SevenNet-l3i5 (machine-learned potential) gives Nb7Ir (R-3m) a shear modulus (Hill average) of 29.28 GPa, a Young's modulus (Hill average) of 83.77 GPa, an elastic constant C11 of 240.1 GPa, an elastic constant C12 of 181.0 GPa, an elastic constant C13 of 181.6 GPa and an elastic constant C33 of 242.9 GPa.